DFT results

DFT (r2SCAN) predicts that PbGe8Si3 in P3m1 has a density ρ of 5.166 g/cm³, an avg. NN distance rNN of 2.446 Å, a length of lattice vector a of 4.022 Å, a c of 20.02 Å and an average nearest-neighbor distance at the 4-coordinate Pb site of 2.607 Å.
DFT (r2SCAN) predicts that Y3LuCo4 in Cm (under 2.5 GPa) has a near-Fermi-level density of states (DOS, window half-width ≈ 0.2 eV) of 0.892 states/eV per atom.
SevenNet-0 (machine-learned potential) predicts that Mn5S4Se in Cm (remark: not the ground state) has a Voigt–Reuss–Hill shear modulus of 14.93 GPa, a VRH Young's modulus of 41.08 GPa, a Poisson's ratio (Voigt–Reuss–Hill average) of 0.376, an isotropic aggregate VP of 4.677 km s⁻¹, a vt (polycrystal) of 2.084 km s⁻¹ and a θD from elastic constants of 245.2 K.
DFT (PBEsol) predicts that In4I2BrCl in Cm has a ΔEf of -0.6 eV per atom.
optB86b-vdW predicts that Mg2SbN in R-3m has a near-Fermi-level density of states (DOS, window half-width ≈ 0.2 eV) of 0.132 states/eV per atom.
DFT (r2SCAN) gives La3LuO6 in P3m1 (under 20 GPa) a theoretical band gap of 4.3 eV.
HISS predicts that cesium hexachlorohafnate (Cs2HfCl6) in Fm-3m (remark: without LO-TO splitting) has a highest phonon wavenumber at q = 0 (without LO–TO splitting) of 334 cm⁻¹.
DFT (PBEsol) gives SrK2SiS3Se in P1 a ΔEf of -1.3 eV per atom.
N12 predicts that Pb2CdS2Se in P3m1 has a theoretical smallest direct gap of 0.797 eV.
Hartree-Fock predicts that barium aluminum niobate (Ba2AlNbO6) in Fm-3m (remark: without LO-TO splitting) has a highest phonon wavenumber at q = 0 (without LO–TO splitting) of 826 cm⁻¹.
DFT (r2SCAN) predicts that Ti3Co2Ir3 in P-62m (-2.4% uniaxial strain along [0001]) has a mean transverse strain ε_trans of 0.597 %.
DFT (PBEsol) gives Sr5Se4Te in I4/m an average volume per atom of 31 Å^3/atom.